Simulation summary

With r²SCAN, we obtain for 4H-SiC (P63mc) doped with 7.6×10²⁰ cm⁻³ V (1.56% of the Si sublattice) (periodic neutral impurity centers of C$_{1h}$ symmetry, pseudo-cubic site with a first shell of 4 C, pristine r2SCAN lattice vectors, non-SOC calculation) (remark: not checked against measurements; another form is close in energy, and other methods may prefer it) a calculated mean energy of the second-lowest majority-spin impurity band in the gap (above the valence band edge) of 1.78 eV, a calculated bottom of the second-lowest majority-spin impurity band in the gap (above the valence band edge) of 1.74 eV, a calculated top of the second-lowest majority-spin impurity band in the gap (above the valence band edge) of 1.81 eV, a filling of the second-lowest majority-spin impurity band in the gap of 0.0 %, a share on V of the second-lowest majority-spin impurity band in the gap of 84 % and a share on V's neighbors of the second-lowest majority-spin impurity band in the gap of 3 %.